Within r²SCAN on HSE06 geometries, the vacancy-manganese pair (VN–MnGa) in gallium nitride (net charge +1, S = 2 spin state, roughly Cs-symmetric) is found to have a N↑ − N↓ summed over all Ga atoms of 0.18 electrons, a N↑ − N↓ summed over all Mn atoms of 3.75 electrons and a N↑ − N↓ summed over all N atoms of 0.08 electrons.